First-principles data

Au3Ag4In2(001) surface [C2/m, no. 12], 8.2-Å-thick slab by r2SCAN+SOC (remark: doubtful) → density of states within about 0.2 eV of the Fermi energy 0.343 states/eV per atom
Rb2CuAuCl6 [I4/mmm, no. 139] by LC-ωPBE → E_onset (α = 10 μm⁻¹) 5.560 eV, R at 589 nm 12.85 %, optical constant n at 589 nm 2.118, imaginary part of the refractive index at 589 nm 0.000, optical constant n at 193 nm 2.784, imaginary part of the refractive index at 193 nm 2.469